Computed values

| formula | case | method | remark | result |
|---|---|---|---|---|
| phosphosilicate glass with one P to eight Si (modelled as Si32P4O74) | reaction P-O + HCl → P-Cl + H-O of one molecule with one P-O bond, at one 1.57 Å bond picked as typical, with the attacked P bonded to 4 O, and the leaving O to 1 P and 1 Si at an angle of 134° to the bond, in the product | r2SCAN+rVV10 | the glass is a bond-switching model | QTAIM charge of the attacked P center 3.58 e; Bader charge on the leaving O atom -1.47 e; net Bader charge on the reacting molecule's Cl -0.62 e; Bader charge on the transferred H atom 0.67 e |
| borophosphosilicate glass (BPSG) with 3 B and 2 P atoms per 14 Si atoms (Si$_{28}$B$_{6}$P$_{4}$O$_{75}$ cell) | reaction P-O + H2 → P-H + H-O of one molecule with one P-O bond, at one 1.56 Å bond picked as typical, with the attacked P bonded to 4 O, and the leaving O to 1 P and 1 Si at an angle of 147° to the bond, before the molecule comes | r2SCAN+rVV10 | the glass is a bond-switching model | QTAIM charge of the attacked P center 3.77 e; Bader charge on the leaving O atom -1.61 e |